Calculated properties

Calculations on a neutral Sc antisite on the Mg site in MgScTiS4 (Imma) (pure-element reservoirs, 28-atom supercell) with MACE-MPA-0 (machine-learned potential) yield a ΔE_f of -0.28 eV. With HISS, we obtain for a KNaCu2Te2(11-20) slab (P-3m1) (film 4.4 angstroms in thickness) a conduction band minimum below the vacuum level of 1.88 eV.